Compound & Space group & Functional & Elastic shear modulus [GPa] & Young's modulus [GPa] \\
\hline
Cs$_3$Ca$_2$Cl$_7$ & I4/mmm & r2SCAN+rVV10 & 11 & 28 \\